First-principles data

| crystal | symmetry | case | method | result |
|---|---|---|---|---|
| Cs₂LiGaH₄F₂ | C2/m, no. 12 | Ti dopant on a Ga site, 1/4 substitution | DFT-HSE06 | calculated maximum bandgap in the neighbourhood of the Fermi energy 3.627 eV; calculated gap between the highest occupied and lowest unoccupied levels 3.627 eV; net spin magnetic moment per cell 1 μB; maximum local spin moment 0.834 μB |
| Ta₂O₅ | C2/m, no. 12 | N dopant on an O site (site 1 of 3), N doping level: 5% | DFT-PBE | net spin magnetic moment per cell 1 μB; maximum local spin moment 0.503 μB |
| Ag₂P₂TeS₅ | Cm, no. 8 | - | PET-OMat-S (machine-learned potential) | formation energy -0.13 eV per atom |
| Ba2TiO4 | I4/mmm | (001) surface, 13.5 Å film | DFT-PBE | average nearest-neighbor distance ⟨dNN⟩ 2.216 Å; slab thickness between the outermost nuclei 10.66 Å; shortest nearest-neighbor distance 1.945 Å |